Simulation summary

SiGeN2O (P21) by PBE+D3 (remark: doubtful: it includes the strain energy of another functional's geometry) -> energy relative to the composition-weighted average of Si2N2O and Ge2N2O in their Cmc21 forms 4.723 meV per atom